Simulation summary

HgGeN2 (space group Pna21, No. 33); r2SCANh; calculated band-gap energy 1.05 eV